Q: What does rev-vdW-DF2 give for O3/Rh(111) with 1.3 acac nm⁻² preadsorbed (1.57 nm² cell, acac: acetylacetonate) (remark: an adsorbed state may be short-lived; only a state on top of the layer, and a chemisorbed one may have been missed; it may split as it lands)?
A: The internal O-O bond length of the adsorbate is 1.30 Å.